Computed values

At the r2SCAN meta-GGA level, TaIrZn in Imm2 (on the lattice of TaIrAu) (remark: without LO-TO splitting) shows a highest optical phonon frequency at Γ of 193 1/cm.